DFT results

Mg2FeH6 [Fm-3m], at 20 GPa by vdW-DF (remark: doubtful) => hole effective mass (harmonic mean over directions) 7.135 m_0
monoclinic Ga<sub>2</sub>O<sub>3</sub> by r2SCAN => minimum Ga–neighbor distance d<sub>min</sub> 1.840 Å
TiTaP [Pmmn] by PBEsol => compression modulus 185 GPa
Li<sub>2</sub>ZnSiS<sub>4</sub> [Pmn2<sub>1</sub>] by PBEsol (remark: doubtful) => hole effective mass (harmonic mean over directions) 1.280 m_0
Mg<sub>2</sub>Ag<sub>2</sub>Ga<sub>2</sub>Se<sub>3</sub>S<sub>3</sub> [P1] by r2SCAN0 => volume per atom 23.5 Å^3/atom
In<sub>3</sub>Ga<sub>3</sub>N<sub>2</sub>P<sub>2</sub>As<sub>2</sub> [P1] by PET-MAD-S 1.6 (machine-learned potential) => volume per atom 19.9 Å^3/atom
PbBiO<sub>2</sub>F [P2<sub>1</sub>/m], +1.5% uniaxial strain along [001] by DD-r2SCANH => calculated energy gap 4.04 eV
AgCuZnPbSe<sub>4</sub> [I-4] by r2SCAN+rVV10+SOC => DOS within ~0.2 eV of E<sub>F</sub> 0.234 states/eV per atom